formula; symmetry; system; theory; ionisation energy [eV]
LaTiSbO6 (2-1-12) surface; P312; O termination above 2 O, from the bulk band edges; HSE06; 8.36
K3AsS4 (001) surface; Pnma; half a layer of S termination above 2 K, KS, 2 S, As, As, 2 S, KS, 2 K and 2 S, from the bulk band edges; r2SCAN+rVV10; 4.73
Ru2SeS3 (100) surface; P21; SeS termination above 2 Ru, from the bulk band edges; r2SCAN; 5.31
AgCuGa2Se4 (101) surface; I-4; Cu termination above Se, from the bulk band edges; HSE06; 5.72
Sr2La2CoW2O12 (0001) surface; R-3m; Sr termination above 3 O, from the bulk band edges; r2SCAN+U; 4.20
half-Heusler TiPtSn (111) surface; -; Ti termination above Pt, from the bulk band edges; r2SCAN; 3.93
Ca2BiO4 (110) surface; Fd-3m; half a layer of CaO2 termination above CaBiO2, from the bulk band edges; HSE06; 5.17
CuInGa4Se8; P-42m; (103) surface, ending in half a plane of CuIn over 2 Se, from the bulk band edges; r2SCAN+rVV10; 5.26